Simulation summary

[r2SCAN+rVV10] vacuum-separated HfO₂ (101) slab containing 8 cation planes and constructed from the non-centrosymmetric orthorhombic structure (space group Pca2_1), [001] polar axis, 1×2 in-plane cell, 3 OH⁻ per 73 Å² cell bound to the positive side, each balanced by one H⁺ bound to the negative side (remark: not checked against measurements): relative change in interlayer spacing from the bulk value for cation layers 1 and 2 (layer 1 at the positive face of the polarisation) = -5.0 %, relative change in interlayer spacing from the bulk value for cation layers 2 and 3 (layer 1 at the positive face of the polarisation) = -3.0 %, relative change in interlayer spacing from the bulk value for cation layers 3 and 4 (layer 1 at the positive face of the polarisation) = -0.8 %, relative change in interlayer spacing from the bulk value for cation layers 4 and 5 (layer 1 at the positive face of the polarisation) = 0.1 %, relative change in interlayer spacing from the bulk value for cation layers 5 and 6 (layer 1 at the positive face of the polarisation) = -1.1 %, relative change in interlayer spacing from the bulk value for cation layers 6 and 7 (layer 1 at the positive face of the polarisation) = 2.1 %
[r2SCAN+rVV10] t-Hf₀.₅Zr₀.₅O₂ (100) slab in vacuum (P42/nmc, 8 cation layers), Miller indices referred to a 3.6 × 3.6 × 5.2 Å cell, alternating Hf and Zr planes, 2×1 supercell, clean surfaces (remark: this method missed its lab check; it may have no barrier to the lower form; only metastable): interlayer relaxation between cation layers 1 and 2 relative to the bulk (numbered from the surface with the higher vacuum level) = -10.0 %, interlayer relaxation between cation layers 2 and 3 relative to the bulk (numbered from the surface with the higher vacuum level) = 7.9 %, interlayer relaxation between cation layers 3 and 4 relative to the bulk (numbered from the surface with the higher vacuum level) = -1.1 %, interlayer relaxation between cation layers 4 and 5 relative to the bulk (numbered from the surface with the higher vacuum level) = 3.1 %, interlayer relaxation between cation layers 5 and 6 relative to the bulk (numbered from the surface with the higher vacuum level) = -1.6 %, interlayer relaxation between cation layers 6 and 7 relative to the bulk (numbered from the surface with the higher vacuum level) = 8.2 %
[r2SCAN+rVV10] free-standing ZrO₂ slab (parent phase: monoclinic P21/c, orientation: (1̄11), cation layers: 5), 44 Å² surface cell, 1 × (one O swapped for 2 Cl) on each of the top and bottom faces (remark: not checked against measurements): expansion (+) or contraction (−) of the 1–2 cation layer spacing relative to bulk (numbering starts at the outermost layer, both faces averaged) = -0.6 %, expansion (+) or contraction (−) of the 2–3 cation layer spacing relative to bulk (numbering starts at the outermost layer, both faces averaged) = 0.3 %